First-principles data

formula; space group; case; functional; volume [Å³ per atom]
SnInAg; Cm; +1% (010) biaxial strain; PBE; 24.0